{"compound": "MnFe₄CoRh₂ intermetallic", "space_group": "P4mm, tetragonal", "system": "compare: elements", "method": "LDA", "LDA equilibrium volume [Å³ per atom]": 10.77, "E_form calculated within the LDA [eV per atom]": 0.105, "largest atomic magnetic moment in the local density approximation [μB]": 1.60}
{"compound": "Co₃Si₅P", "space_group": "P-3m1, trigonal", "system": "compare: mixture", "method": "LDA", "LDA equilibrium volume [Å³ per atom]": 12.20, "E_form calculated within the LDA [eV per atom]": -0.601}